Calculated properties

Q: What does RPBE give for a (010)-oriented surface of Y2ScNi (space group Pnma) (remark: on (010), next to Y)?
A: The barrier to splitting gaseous CH4 in RPBE is 0.77 eV and the transition-state energy for splitting CH4 in RPBE is 0.77 eV.

Q: What does RPBE give for the (111) surface of LiThCu4 (space group F-43m) (remark: on the Cu side of (111), C next to Th, H to Cu and Th)?
A: The barrier to splitting gaseous CH4 in RPBE is 0.88 eV, the transition-state energy for splitting CH4 in RPBE is 0.88 eV and the energy of CH4's fragments side by side in RPBE is 0.30 eV.

Task: estimate the RPBE result for a (10-10)-oriented surface of ZnGa6ON6 (space group P63) (remark: on the GaN side of (10−10), C nearest to Ga, H to N).
Answer: barrier to splitting gaseous CH4 in RPBE 1.11 eV and transition-state energy for splitting CH4 in RPBE 1.11 eV

Task: estimate the RPBE result for a (112)-oriented surface of PaNiRhGa2 (space group P4/nmm) (remark: on (112), C next to Pa, H to Pa and Rh).
Answer: barrier to splitting gaseous CH4 in RPBE 1.01 eV, transition-state energy for splitting CH4 in RPBE 1.01 eV and energy of CH4's fragments side by side in RPBE 0.42 eV

Task: estimate the RPBE result for a (0001)-oriented surface of Ni6Ag3Zn2In13 (space group P3m1) (remark: on the first side of (0001), C next to In, H to Ag and In).
Answer: barrier to splitting gaseous CH4 in RPBE 2.23 eV and transition-state energy for splitting CH4 in RPBE 2.23 eV